Simulation summary

With r2SCANh, we obtain for alpha-Mg2V2O7 (uniaxial strain ∥ [010]: -1%) a theoretical band gap of 4.5 eV.
With DFT-LDA, we obtain for C54 TiGe2 (space group Fddd) (+1% biaxial strain in the (010) plane) a density of states within about 0.2 eV of the Fermi level of 0.380 states/eV per atom.
Calculations on Ti3GeO (space group Pm-3m) (on the lattice of Ti3PbO) with r2SCAN meta-GGA yield a bulk modulus of 78 GPa.
Calculations on UAs (space group P63/mmc) with r2SCAN meta-GGA (remark: doubtful) yield a bulk modulus of 59 GPa. Experimentally, UAs (6-coordinated, Fm-3m) has a bulk modulus of 100.7 GPa.